Crystal & Space group & Case & Theory & Remark & Result \\
\hline
cubic carbon & Fd-3m & vanadium substitutional, charge -1, spin 1, about Td symmetry, nucleus: C with 4 C at 1.54 to 1.56 Å, 2.95 Å from the atom with the most spin, mean of 12 alike & PBEsol on HSE06 geometries & - & isotropic ¹³C hyperfine coupling constant 0.80 MHz; dipolar part of the ¹³C hyperfine interaction, (A∥ − A_iso)/2 0.68 MHz; spin density integrated over the atom's Voronoi cell 0.004 electrons \\
4H-carborundum & P63mc & P incorporated on the C sublattice neighboring vanadium incorporated on the Si sublattice, 4H polytype, charge 0, spin 1, on the quasi-cubic site of C and the quasi-cubic site of Si, about C3v symmetry, nucleus: C with 4 Si at 1.87 to 1.89 Å, 4.03 Å from the atom with the most spin, mean of 6 alike & r2SCAN on HSE06 geometries & in a test radical the isotropic part was over 25% off the all-electron value & isotropic ¹³C hyperfine coupling constant 4.29 MHz; dipolar part of the ¹³C hyperfine interaction, (A∥ − A_iso)/2 0.51 MHz \\